Crystal & Functional & Remark & Cahill minimum lattice thermal conductivity at 300 K [W m⁻¹ K⁻¹] & High-temperature limit of the Cahill-Pohl minimum thermal conductivity [W m⁻¹ K⁻¹] & Longitudinal elastic wave speed [km/s] & Transverse sound velocity [km/s] \\
\hline
amorphous Ti61Bi39 oxide & r²SCAN+rVV10 & a learned potential made the glass & 0.82 & 0.90 & 4.42 & 2.31 \\
Al-Si-O glass (cation ratio Al:Si = 67:33) & r²SCAN+rVV10 & a learned potential made the glass & 1.3 & 1.6 & 7.08 & 3.99 \\
amorphous As42Se35Te23 & r²SCAN+rVV10 & a learned potential made the glass; its conductivities tend to be high & 0.26 & 0.26 & 2.20 & 1.19 \\
Si$_{0.419}$N$_{0.581}$:H glass (26 at.% H, 2.112 g/cc) & r²SCAN+rVV10 & a learned potential made the glass & 1.4 & 1.7 & 7.39 & 4.39 \\
amorphous Si67La33 oxide & r²SCAN+rVV10 & a learned potential made the glass & 0.89 & 0.98 & 4.89 & 2.70 \\
Zn-Ga-Sn-O glass (cation ratio Zn:Ga:Sn = 46:35:19) & r²SCAN+rVV10 & a learned potential made the glass & 0.98 & 1.1 & 5.18 & 2.64 \\
germanium-selenium-sulfur glass (26 at.% Ge, 61 at.% Se and 13 at.% S) & r²SCAN+rVV10 & a learned potential made the glass; its conductivities tend to be high & 0.25 & 0.26 & 2.14 & 1.17 \\
Hf-Ti-Si-Y-O glass (cation ratio Hf:Ti:Si:Y = 58:21:11:10) & r²SCAN+rVV10 & a learned potential made the glass & 0.95 & 1.1 & 5.03 & 2.58 \\